First-principles data

We ran DFT (r2SCAN) on the (10-10) surface of Pd2NiTe6 in P-31m (17.9 Å film) and found that its work function φ is 4.73 eV.
We ran r2SCAN+D3(BJ) on the BiISe(010) surface in Pnma, #62 (8.5 Å film) and found that its ionization potential is 6.13 eV. In the lab, BiISe (Pnma) shows an ionisation energy of 6.3 eV (approximate; BiOI contamination observed on sample surface).
We ran SevenNet-0 (machine-learned potential) on the Se$_6$TlU$_2$(100) surface in Immm, #71 (3.9 Å film) and found that its E$_{surf}$ is 0.45 J/m².
We ran DFT-PBEsol on a neutral Al monovacancy (V$_{Al}$) in Al$_3$CuLa$_2$ in P6$_3$/mmc, #194 (36-atom cell) and found that its electronic DOS in a window of about ±0.4 eV centered on the Fermi energy is 0.614 states/eV per atom.
We ran SevenNet-0 (machine-learned potential) on a neutral Au-on-Sc antisite (6-fold site) in Sc3AuO6 in P-1 (30-atom cell, from the pure elements) and found that its E$_{form}$ is 9.05 eV.
We ran r2SCAN+rVV10 on Pb substituting for In (site 2 of 2) in In3Al3B2N8 in Cmm2 (1 in 6) and found that its calculated energy separation between the highest filled and lowest empty states is 0.000 eV.
We ran DFT (LDA) on a 2D sheet of HRhS$_2$ in Pmn2$_1$, #31 (1 layer) and found that its calculated E$_g$ (direct) is 0.753 eV.
We ran hybrid DFT (HSE06) on NbVIr6 in P-6m2 and found that its volume per atom is 14.1 Å3/atom.
We ran DFT (r2SCAN) on neutral Y on the Sc site (Y$_{Sc}$) in Mg$_2$ScY$_3$ in P4/mmm, #123 (54-atom cell) (remark: doubtful: the result may have an error that comes from the set-up or the analysis) and found that its mean outward relaxation of the nearest neighbours around the defect is 0.045 angstrom.
We ran MACE-MPA-0 (machine-learned potential) on the CP$_2$Sc$_4$(010) surface in Pbam, #55 (15.5 Å film) and found that its E$_{surf}$ is 1.55 J/m².
When Mg substituting for Fe (site 1 of 3) in FeGa in R-3m (1 in 13) is calculated with DFT-PBEsol, the electronic DOS in a window of about ±0.4 eV centered on the Fermi energy is 0.710 states/eV per atom, the spin polarization near the Fermi level is -41.39 %, the total spin moment m$_s$ of the cell is 22.1 Bohr magnetons and the largest local magnetic moment (spin contribution) is 2.085 Bohr magnetons.
We ran DFT (r2SCAN) on the O$_2$V(100) surface in I4/m, #87 (5.0 Å film) and found that its work function φ is 5.53 eV. When O2V (P21/c) is measured, the work function is 4.81 eV.
When the GaNbPd(110) surface in I4mm, #107 (10.2 Å film) is calculated with TM (remark: doubtful: it includes the strain energy of another functional's geometry), the E$_{surf}$ is 2.18 J/m².
When the Ag$_4$In$_2$Zn(100) surface in C2/m, #12 (11.6 Å film) is calculated with MACE-MPA-0 (machine-learned potential), the E$_{surf}$ is 0.56 J/m².
We ran DFT (r2SCAN) on Al$_2$LaPd$_4$Zn in R$\bar{3}$m, #166 and found that its a is 4.269 angstrom and its c-axis lattice parameter is 26.73 angstrom.
We ran hybrid DFT (HSE06) on the Co$_3$CuNb$_2$(010) surface in Ama2, #40 (8.2 Å film) and found that its work function φ is 4.15 eV.
When the AuCaSrZn(010) surface in Amm2, #38 (4.3 Å film) is calculated with DFT (r2SCAN), the electronic DOS in a window of about ±0.2 eV centered on the Fermi energy is 0.731 states/eV per atom.
We ran DFT-PBEsol on a P substitutional on As (P$_{As}$) (next to 3 Mo and 1 Nb) in As$_3$MoNb in C2/m, #12 (1 in 18) and found that its electronic DOS in a window of about ±0.4 eV centered on the Fermi energy is 0.458 states/eV per atom.
We ran DFT (r2SCAN) on the Ga$_5$Mn$_2$(100) surface in P4/mbm, #127 (8.7 Å film) and found that its E$_{surf}$ is 1.03 J/m².
When a 2D sheet of Cl$_3$Ti in C2/c, #15 (1 layer) is calculated with HSE12s, the net magnetization is 0.25 μB per atom.
When the AuPd$_8$Sn$_2$(001) surface in Immm, #71 (12.0 Å film) is calculated with DFT (r2SCAN), the average nearest-neighbor distance is 2.687 angstrom, the slab thickness between the outermost nuclei is 10.33 angstrom and the minimum atomic pair distance r$_{min}$ is 2.620 angstrom.
We ran DFT (r2SCAN) on Mo substituting for Cr in V5W2Cr in I4/mmm (1 in 4) and found that its electronic DOS in a window of about ±0.4 eV centered on the Fermi energy is 1.105 states/eV per atom.
We ran DFT (LDA) on the Ag$_2$HgI$_4$(101) surface in I$\bar{4}$2m, #121 (11.3 Å film) and found that its ionization potential is 6.04 eV.
We ran HSE12s on the CaIr$_2$ScTa(100) surface in I$\bar{4}$m2, #119 (8.7 Å film) (remark: doubtful: it includes the strain energy of another functional's geometry) and found that its E$_{surf}$ is 1.60 J/m².
When Co$_5$FeNi$_2$ in I4/mmm, #139 is calculated with DFT (r2SCAN), the calculated VBM–CBM gap is 0.00 eV.
When a (001)-oriented film of GeNbSc (about 7 Å thick (on the ordered crystal's own axes), with Sb for the outermost Sc) is calculated with hybrid DFT (HSE06) (remark: doubtful), the electronic DOS in a window of about ±0.2 eV centered on the Fermi energy is 0.325 states/eV per atom.
When a 2D sheet of NbSeTe in R3m, #160 (3 layers) is calculated with r2SCAN+D3(BJ), the cleavage energy is 0.51 J/m².
When Cr$_4$VW$_3$ in P4/mmm, #123 is calculated with DFT (r2SCAN), the electronic DOS in a window of about ±0.2 eV centered on the Fermi energy is 0.566 states/eV per atom.
When an As substitutional on Se (As$_{Se}$) (site 1 of 2) in BrCuSe$_2$ in P2$_1$/c, #14 (1 in 16) is calculated with r2SCAN+D3(BJ), the a is 7.883 angstrom, the b-axis length is 4.758 angstrom, the c-axis lattice parameter is 11.85 angstrom, the average distance from the impurity site to the 3 nearest atoms is 2.397 angstrom and the change in average atomic volume is -0.900 %.
When a (100)-oriented film of BaBiIn$_3$ (about 7 Å thick, with Al for the outermost In) is calculated with DFT-PBEsol (remark: doubtful), the electronic DOS in a window of about ±0.2 eV centered on the Fermi energy is 0.731 states/eV per atom.
When a neutral Bi monovacancy (V$_{Bi}$) (site 1 of 3) in Bi$_5$S$_7$ in C2/m, #12 (36-atom cell) is calculated with DFT-PBEsol, the electronic DOS in a window of about ±0.4 eV centered on the Fermi energy is 0.030 states/eV per atom.
We ran r2SCAN+rVV10 on a neutral Co monovacancy (V$_{Co}$) (site 1 of 2) in Co$_6$IrNi in P$\bar{6}$m2, #187 (24-atom cell, from the pure elements) and found that its E$_{form}$ is 1.98 eV.